DFT results

At the r²SCAN level, MgTeO4(11-1) (P2/c) (outermost layer O, subsurface O and O) shows an occupied surface-state energy relative to the VBM of 0.39 eV and an azimuthally averaged tensile surface stress of 1.8 N/m.